At the revPBE level, Ta5Sb4 (I4/m) (remark: doubtful: it includes the strain energy of another functional's geometry) shows a formation energy of -0.1 eV per atom.
At the DFT (LDA) level, a nanosheet of alpha-MgCl2 (R-3m) (1L) shows a formation energy of -2.0 eV per atom.
At the PET-OMAD-S (machine-learned potential) level, SnGeSeTe (R3m) shows a formation energy of -0.3 eV per atom.
At the PET-MAD-S 1.6 (machine-learned potential) level, PtPb4 intermetallic (P4/nbm) shows a formation energy of -0.2 eV per atom.
As measured, CdO (Fm-3m) has a formation enthalpy of -254.6 kJ/mol, or -1.319 eV/atom (298 K). At the DFT (PBEsol) level, wurtzite CdO (P63mc) shows a formation energy of -1.0 eV per atom.
According to DFT (PBEsol), BaSr3Zr2Sn2O12 (I4mm) has a formation energy of -2.8 eV per atom.
At the SevenNet-0 (machine-learned potential) level, Fe2P-type Pt2Ge shows a formation energy of -0.4 eV per atom.
At the DFT (LDA) level, ZrPtSi (zirconium platinum silicide) (F-43m) (remark: doubtful: it includes the strain energy of another functional's geometry) shows a formation energy of -1.1 eV per atom.
According to DFT (r2SCAN), Ba2SrPbSn4O12 (I4/mmm) has a formation energy of -2.3 eV per atom.
At the DFT (PBEsol) level, half-Heusler LuNiSb shows a formation energy of -0.9 eV per atom.
At the PBE+D3 level, Si6C3SnGe2 (Cm) (remark: doubtful: it includes the strain energy of another functional's geometry) shows a formation energy of 0.4 eV per atom.
According to DFT (r2SCAN), Ti2CN (P4/mmm) has a formation energy of -1.5 eV per atom.
At the DFT (PBEsol) level, Sc6Ga2BAl3N12 (P31m) shows a formation energy of -1.3 eV per atom.
At the DFT (PBEsol) level, Ga2AlPAs2 (Cm) shows a formation energy of -0.4 eV per atom.
At the PET-OMat-S (machine-learned potential) level, VNbC2 (vanadium niobium carbide) (P-6m2) shows a formation energy of -0.4 eV per atom.
At the LAK level, a nanosheet of Bi4Sb2S9 (remark: doubtful: it includes the strain energy of another functional's geometry) shows a formation energy of -0.3 eV per atom.
At the DFT (PBE) level, Ca2Ti2O5S (Amm2) shows a formation energy of -2.9 eV per atom.
At the DFT (PBE) level, In2BPSb2 (P3m1) shows a formation energy of 0.2 eV per atom.
According to PET-MAD-S 1.6+D3(BJ) (machine-learned potential), CdZn2S3 (cadmium zinc sulfide) (I-4m2) has a formation energy of -1.0 eV per atom.
According to LAK, V5B2Si (I4/mcm) (remark: doubtful: it includes the strain energy of another functional's geometry) has a formation energy of -0.7 eV per atom.
According to DFT (LDA), MnP-type PdGe (Pnma) (remark: doubtful: it includes the strain energy of another functional's geometry) has a formation energy of -0.5 eV per atom.
According to DFT (r2SCAN), Zn4S3Se (Pmm2) has a formation energy of -0.9 eV per atom.
At the DFT (PBE) level, orthorhombic MgSiN2 (Pna21) shows a formation energy of -1.2 eV per atom.
At the DFT (r2SCAN) level, Y2Lu2S5O (C2) shows a formation energy of -2.6 eV per atom.